DFT results

CsHf8Ta8C8P4Se8 [#187] was studied in r²SCAN, where its net moment equals 0.0 μB per atom.
The (201) surface of CaGe2O5 [Pbam] was studied in HSE06, as a correction to r2SCAN, where its electron affinity by HSE06 equals 3.42 eV and its ionisation energy by HSE06 equals 8.31 eV.
magnesium ditelluride (MgTe2) [#61] was studied in r2SCAN+rVV10, where its theoretical band gap equals 1.2 eV.
Within r²SCAN, EuY2Sc2HfO8(O2)2 [#8] (remark: the magnetic order is undecided) is found to have a largest atomic moment of 6.00 μB and a magnetisation of 0.00 T.
ScCoSn [#216] (elements: metals) was studied in r²SCAN, where its energy of the cheapest swap of two unlike atoms equals 2.09 eV.
The (010) surface of Sc4Ir3Hg2 [Cmmm] was studied in r²SCAN (remark: on (010), nearest to Hg), where its barrier to splitting gaseous H2 in r2SCAN equals 1.41 eV, its energy of H2's fragments side by side in r2SCAN equals 0.89 eV and its transition-state energy for splitting H2 in r2SCAN equals 1.41 eV.
Within r²SCAN, interstitial H in Ru4SbAs3 [Pm] (remark: in a cell of 16 atoms) is found to have a binding energy of one added H atom of -0.37 eV and a volume that one added H atom takes up of 5.7 Å³.
Within r²SCAN, CsCl-type cobalt monosilicide [#221] is found to have a theoretical band gap of 0.0 eV.
LiPtRhO4 [#91] was studied in a fit to the RPA's screening (on r2SCAN's bands), where its inverse range of the screening equals 1.39 Å⁻¹.
Within r2SCAN+rVV10, K2CaSnSe4 [#121] is found to have an energy of formation of -1.3 eV per atom.
The (1 0 1) surface of chalcopyrite BeSiAs2 was studied in r²SCAN, where its surface energy equals 1.1 J/m².
Within r²SCAN, Mg4MnTaN6 [#43] is found to have a density of 5.81 g/cm³, an energy above competing phases of 89 meV/atom, a cohesive energy of 4.88 eV/atom and a states at Fermi level of 0.38 per eV per atom.
Within r2SCAN+rVV10, IrP2O6 [C2/c] is found to have a density of 5.17 g/cm³, an energy above competing phases of 101 meV/atom and a cohesive energy of 5.32 eV/atom.
Within r2SCAN+rVV10, Ag2MgNb2O4F6 [#14] is found to have a net moment of 0.0 μB per atom.
NbCu2Au15In2 [#12] was studied in HSE06, where its volume equals 17 Å³ per atom.
Co21Ga2B6 [Fm-3m] was studied in r²SCAN, where its density equals 8.53 g/cm³, its energy above competing phases equals 33 meV/atom, its cohesive energy equals 5.01 eV/atom and its states at Fermi level equals 0.89 per eV per atom.
The (1 0 0) surface of CsZn4Ga5Te3Se3S6 [#1] was studied in r2SCAN+rVV10, where its surface energy equals 0.6 J/m².
Within r²SCAN, TiTc2Si6 [#69] is found to have a volume of 13 Å³ per atom.
Ba3Tb2O4(O2)2 [#64] was studied in r²SCAN, where its shear modulus equals 32 GPa and its Young's modulus equals 85 GPa.
CoGe4As2 [P-3m1] was studied in r²SCAN, where its energy of formation equals 0.1 eV per atom.
ordered HfGe0.4Si0.6O4 [#82] was studied in HSE06, where its theoretical band gap with spin-orbit coupling equals 6.45 eV.
NaCa14Ru(O2)16 [#139] was studied in r²SCAN, where its volume equals 12 Å³ per atom.
The (2 1 1) surface of Hf2OsSi2 [#127] was studied in r²SCAN, where its surface energy equals 2.2 J/m².
Within r²SCAN, NaMg2Al2PTe4 [#4] is found to have an energy of formation of -0.8 eV per atom.
Li2LaGdNb20O32 [#1] was studied in HSE06, where its theoretical band gap equals 1.1 eV.
The (0 0 1) surface of ordered Li3Ba0.5Ca1.5PN4 [#14] was studied in r²SCAN, where its surface energy equals 1.1 J/m².
Within r2SCAN+rVV10, Nb2WO8 [P21/m] is found to have a volume of 14 Å³ per atom.
Cs2MgTe2 [#136] was studied in r2SCAN+rVV10, where its density equals 3.30 g/cm³, its energy above competing phases equals 260 meV/atom and its cohesive energy equals 2.71 eV/atom.
Within optB86b-vdW, LiLaSi [#129] is found to have a density of 4.32 g/cm³, an energy above competing phases of 14 meV/atom and a states at Fermi level of 0.35 per eV per atom.
The (1 0 1) surface of Rh5Ge3 [#55] was studied in r²SCAN, where its work function equals 4.5 eV.
calcium iridate (CaIrO3) [#14] was studied in r²SCAN, where its energy of formation equals -1.9 eV per atom.
Within r2SCAN+rVV10, Nd4Bi3Te [#139] (remark: 4f moments left out) is found to have a net moment of 0.0 μB per atom.